* BaCuF4 in I4/mcm: HSE06 calculated minimum direct band gap 5.53 eV